Computed values

formula	case	theory	remark	core-level In 3d5/2 binding energy (from the vacuum level of the adsorbate-free surface, calibrated to one measured line) [eV]
bare, unpassivated (110) InAs	surface In atom (bonded to 3 As, and to C of the adsorbate; 0.1 Å below the adsorbate-free surface's top heavy atom) beside the adsorbed product of the step AlMe3 → AlMe2* + Me*, 0.64 nm⁻² coverage	r²SCAN ΔSCF on r²SCAN+rVV10 geometries	its lab check passed, but had no case like this; its calibration, in a metal, may not carry over; the product may have lower forms	448.76
hydroxyl-terminated bixbyite In2O3(111) with 3.4 bridging OH groups per square nanometer	surface In atom (bonded to 4 O, and to Cl of the adsorbate; 1.6 Å below the adsorbate-free surface's top heavy atom) beside reacted HfCl4 (split into Cl3Hf (on In and O) and Cl (on In)), 0.56 nm⁻² coverage	r²SCAN ΔSCF on r²SCAN+rVV10 geometries	its lab check passed, but had no case like this; its calibration, in a metal, may not carry over; other products may be lower	448.79